With RPBE on rescaled rev-vdW-DF2 geometries, we obtain for O migration toward the Al-terminated (110) face of Al3Ti from below (the most weakly bound atom of an adsorbed layer of 10.0 O atoms/nm² (7 per cell), with the others left on the surface, from its most stable site up to 2.15 Å deep to that on the surface) (remark: not checked against measurements; the layer reconstructs the surface, and other reconstructions may be lower; metastable, as a structure with another adatom moved lies lower) an overall electronic energy barrier (w/o ZPVE) of 0.57 eV. With r²SCAN-D4//ωB97X-D3(BJ), we obtain for gaseous Co(O)H2 (name: dihydridooxocobalt) (remark: not checked against measurements; a species has a lower, rearranged form; the neutral has a lower form) a vertical ionization energy of 9.51 eV. Calculations on the gas-phase dissociation Sn(NHMe)4 → Sn(NHMe)3 + NHMe with r²SCAN-D4//ωB97X-D3(BJ) (remark: not checked against measurements) yield a BDE at 0 K of 2.27 eV. With r2SCAN, we obtain for Co substituting for Si at the B20 CoSi(001)/N-terminated TiN(111) coincidence interface (one antisite atom per 1.15 nm², matched at 6:15 surface cells, rotated by 0°, TiN strained by 1.5% and -2.4%) (remark: not checked against measurements; an idealized interface, with no sites tried inside the TiN; the host has moments that may be an artifact; the interface was relaxed in a higher electronic state) a free-surface segregation energy from a substitutional site in bulk CoSi (negative if bound) (antisite atom on the TiN fracture surface) of -0.22 eV.